Calculated properties

S on N's site in ScAl7N8 (space group Cm) (an ordered alloy, on the 2a site with 4 Al neighbours at a mean 1.94 Å) was studied in r2SCAN meta-GGA, where its shortest S–Al bond length, q = 0 equals 2.25 angstrom and its S displacement from the ideal lattice site, charge state 0 equals 0.08 angstrom.